First-principles data

With DD-r²SCAN, we obtain for Cu on Hf's site in monoclinic HfO2 (P21/c) (net spin 2 μB at charge -1 and 1 μB at charge -2, in a metastable form at charge -1) (remark: such values missed their lab check) a vertical transition energy for radiative electron capture, initial charge state -1 of 3.31 eV and a vertical photoionization energy for electron emission from charge state -2 of 6.07 eV.

Calculations on interstitial Ta in 4H-SiC (P63mc) (net spin 1 μB at charge +2 and 0 μB at charge +1) with HISS (remark: such values missed their lab check) yield a vertical transition energy for radiative electron capture, initial charge state +2 of 1.29 eV, a vertical photoionization energy for electron emission from charge state +1 of 2.00 eV, a vertical transition energy for radiative hole capture, initial charge state +1 of 1.68 eV and a vertical excitation energy from the VBM to the defect level, initial charge state +2 of 2.39 eV.